First-principles data

compound & space group & case & functional & remark & binding energy (of the most stable configuration found, positive if they attract) [eV] \\
\hline
Mo & Im-3m & Cl-Cl pair (Cl on Mo's site), 108-site supercell & RPBE on rescaled r2SCAN geometries & the same calculation in r2SCAN missed its lab check on indium's pairs in Cu and Ag; the two sharing one site, which wasn't tried, may be lower & 0.876 \\
Ru & P63/mmc & Cu-O pair (Cu on Ru's site and interstitial O), 96-site supercell & PBEsol on rescaled r2SCAN geometries & not checked against measurements; the interaction reaches far, so further shells and periodic images may matter & 0.537 \\